Simulation summary

Task: estimate the DFT-r2SCAN result for K6PbSe4 (space group P6_3mc, hexagonal).
Answer: atomic volume 36.2 Å3/atom